Simulation summary

We ran DFT-r2SCAN on RuCu8 (space group I4/mmm) and found that its E_f is 0.13 eV atom⁻¹.

When ordered Sn0.5Ge0.5S2 (space group P21) is calculated with r²SCAN+SOC, the E_f is -0.35 eV atom⁻¹.

When MgHg3ZnTe5 (space group R3m) is calculated with SOGGA11, the E_f is -0.44 eV atom⁻¹.

When Y2Co2RhGe (space group C2/m) is calculated with PET-OMat-S (machine-learned potential), the E_f is -0.55 eV atom⁻¹.